## Hf3Pb4O10 in I4/mmm, No. 139, on the lattice of Ba4Hf3O10
DFT (r2SCAN) results
directionally averaged hole effective mass (harmonic mean): 0.750 m0

## W3MoTe8 in Imm2, No. 44
LAK results
computed min. direct gap: 1.056 eV

## Pt4NbS4Se6 in P3m1, No. 156
rev-vdW-DF2 results
formation energy from the elements: -0.5 eV/atom

## C6H12O6Re2S2 in P-1, No. 2
hybrid DFT (HSE06) results
computed E_gap: 3.3 eV

## NiTlTe in C2/m
HISS results
DOS within ~0.2 eV of E_F: 0.237 states/eV per atom

## VTa2O6 in P42/mnm, No. 136, +1% biaxial strain in the (001) plane
EV93 results
remark: not the ground state
net spin moment: 0.3 μB per atom

## Zn4HgSSe4 in I-4m2, No. 119
DFT (r2SCAN) results
directionally averaged hole effective mass (harmonic mean): 0.278 m0

## InZnBa in P-6m2, No. 187
DFT (r2SCAN) results
formation energy from the elements: -0.4 eV/atom